Computed values

1. FrRbTeF6 (space group P3): r2SCAN meta-GGA number of 2p electrons per fluorine atom in filled states 5.7, centre of gravity of the occupied F 2p states with respect to the top of the valence band -3.19 eV
2. trigonal O8Tc2Yb (space group P-3m1, #164): r2SCAN+rVV10 Yb 5d partial density of states at the Fermi level per eV per Yb atom 0.083, Yb 4f partial density of states at the Fermi level per eV per Yb atom 2.67, Tc 4d partial density of states at the Fermi level per eV per Tc atom 0.33, O 2p partial density of states at the Fermi level per eV per O atom 0.064